Calculated properties

According to r2SCAN, a Ga atom (bonded to 4 O; 2.46 Å from the defect) at interstitial H (charge -1; as a hydroxyl; nearest metals Ga at 2.5 Å, Ga at 2.8 Å, Ga at 2.8 Å, Ga at 2.8 Å and Zn at 3.2 Å) in amorphous ternary oxide containing gallium and zinc in a mole ratio of 5 to 1 (remark: such values missed their lab check; a learned potential made the glass; metals trap two of the electrons) has a quadrupole coupling C_Q of ⁷¹Ga of -22.3 MHz and a field-gradient asymmetry η of 0.72.